Simulation summary

KCu3Te2 in C2/m
functional: PBE
magnetization M: 0.00 μ_B/atom

Mg₂NbN₃ in Cmcm, no. 63
functional: DD-r2SCANH with spin-orbit coupling
difference between the lowest direct and fundamental band gaps (E_dir − Eg) in DD-r2SCANH: 0.11 eV